compound & symmetry & case & theory & work function [eV] \\
\hline
BaAl2Ge2 (barium aluminum germanide) & I4/mmm, No. 139 & (101)-oriented surface, 12.1 Å film & r2SCAN & 4.15 \\